DFT results

Compound & Space group & Theory & Result \\
\hline
Mg$_2$Pb$_3$S$_3$Se$_2$ & R$\bar{3}$m & HSE06 & volume 23.9 Å³ per atom \\
Sr$_2$Au & Pnnm & SevenNet-l3i5 (machine-learned potential) & bulk modulus 25 GPa \\